Simulation summary

| compound | space group | theory | result |
|---|---|---|---|
| orthorhombic La₃CuO (lanthanum copper oxide) | Cmcm, No. 63 | r²SCAN | copper electric field gradient (Vzz) 3.04 ×10²¹ V/m²; asymmetry parameter of the electric field gradient at Cu 0.54; Cu NQCC (absolute value) 16.2 MHz; max. NQR freq. (Cu) 8.47 MHz; oxygen electric field gradient (Vzz) -0.23 ×10²¹ V/m²; asymmetry parameter of the electric field gradient at O 0.47 |
| rhombohedral intermetallic NbCo₄Ga₃ | R3̄m, No. 166 | r²SCAN | ρλ along the worst axis 33.3 ×10⁻¹⁶ Ω m²; current spin polarisation P 51 % |
| trigonal CuOsF₆ (copper osmium fluoride) | P3̄1c, No. 163 | r2SCAN+U | net spin moment 0.38 μB per atom |
| tetragonal intermetallic CaPt₂Al₉ | I4₁/amd, No. 141 | r²SCAN | intraband plasma frequency 3.31 eV; rms Fermi velocity ⟨v_F²⟩^(1/2) 4.84 ×10⁵ m/s; λ × ρ0 24.1 ×10⁻¹⁶ Ω m²; ħω_p,min 2.18 eV; largest principal plasma frequency 4.83 eV; figure of merit ρλ along the optimal transport axis 12.7 ×10⁻¹⁶ Ω m² |
| monoclinic C₁₃H₁₈O₃ | P2₁, No. 4 | r2SCAN+rVV10 | m*h,a 6.3 m_0; hole effective mass along the b axis 11 m_0 |
| InTeSe | P21/c | r2SCAN + spin-orbit coupling | hole-band spin splitting 0.00 meV; valence-band spin-splitting strength αv 0.00 eV Å; conduction-band spin splitting 0.00 meV; spin-splitting parameter α of the conduction band 0.00 eV Å |
| orthorhombic BaSr₂H₆ (barium strontium hydride) | Immm, No. 71 | r²SCAN | formation energy per atom -0.61 eV/atom |
| KTaSBr4 | C2 | r2SCAN+rVV10 | VB1–VB2 splitting 0.02 eV |
| triclinic Li₂NpMo₂O₁₀ (lithium neptunium molybdenum oxide) | P1̄, No. 2 | r²SCAN | formation energy per atom -2.45 eV/atom |
| K3Cu2NiF9 | C2 | r2SCAN+U | calculated minimum direct band gap 2.46 eV |
| orthorhombic intermetallic V₂CoIr₅ | Pbam, No. 55 | r²SCAN | DOS(EF) (with SOC) 0.43 per eV per atom; cohesive energy Ec including the spin-orbit interaction 6.19 eV/atom |
| tetragonal Zr₄InGe₇ (zirconium indium germanide) | I4̄m2, No. 119 | r²SCAN | nearest-neighbour spacing d(Ge–Ge) 2.64 Å; minimum indium–germanium bond distance d_min 2.71 Å; minimum zirconium–germanium bond distance d_min 2.77 Å |